DFT-HSE06 run on (110) rock-salt GaTe surface [Fm3̄m, #225], slab thickness = 6.1 Å (remark: doubtful: it includes the strain energy of another functional's geometry) finished: surface energy = 0.4 J m⁻²
DFT (LDA) run on (100) SrZnO₂ surface [Pnma, #62], slab thickness = 8.7 Å (remark: doubtful: it includes the strain energy of another functional's geometry) finished: surface energy = 1.4 J m⁻²
r2SCAN+rVV10 run on (100) YNiO₃ surface [Pnma, #62], slab thickness = 5.5 Å finished: surface energy = 1.7 J m⁻²
AM05 run on (112̄0) BaSr₂Mg₂In₂ surface [R3̄m, #166], slab thickness = 13.0 Å (remark: doubtful: it includes the strain energy of another functional's geometry) finished: surface energy = 0.7 J m⁻²
DFT-PBEsol run on (112̄0) Zr₄GeC₂As surface [P6̄m2, #187], slab thickness = 6.7 Å finished: surface energy = 2.1 J m⁻²
DFT-HSE06 run on (010) TlMnCl₃ surface [Pnma, #62], slab thickness = 5.6 Å finished: surface energy = 0.2 J m⁻²
DFT-r2SCAN run on Y5CS5 [C2/m], (100) surface, 11.5 Å film finished: surface energy = 1.4 J m⁻²
MACE-MPA-0 (machine-learned potential) run on (112̄0) SrCaPtAl surface [R3m, #160], slab thickness = 12.9 Å finished: surface energy = 0.6 J m⁻²
SevenNet-l3i5 (machine-learned potential) run on (101̄0) La₃ZnAl₃Si₂ surface [P6̄2m, #189], slab thickness = 18.7 Å finished: surface energy = 0.9 J m⁻²
SevenNet-l3i5+D3(BJ) (machine-learned potential) run on BaSnO3 [R-3], (11-20) surface, 11.4 Å film finished: surface energy = 0.8 J m⁻²
DFT-PBEsol run on (001) Ca₃VN₃ surface [Cmcm, #63], slab thickness = 10.0 Å finished: surface energy = 0.9 J m⁻²
MACE-MPA-0 (machine-learned potential) run on (001) Sr₂Sn surface [Pnma, #62], slab thickness = 10.0 Å finished: surface energy = 0.4 J m⁻²
WC run on (100) Sc₄AsS₃ surface [I4/mmm, #139], slab thickness = 5.2 Å (remark: doubtful: it includes the strain energy of another functional's geometry) finished: surface energy = 0.7 J m⁻²
EAM (force field) run on (112̄0) NiCu₃ surface [P6̄m2, #187], slab thickness = 3.7 Å finished: surface energy = 2.5 J m⁻²
DFT-PBEsol run on (010) NdY₃S₆ surface [P2₁/m, #11], slab thickness = 3.9 Å finished: surface energy = 0.5 J m⁻²
vdW-DF3-opt1 run on (110) YScIrZn surface [F4̄3m, #216], slab thickness = 7.1 Å (remark: doubtful: it includes the strain energy of another functional's geometry) finished: surface energy = 1.4 J m⁻²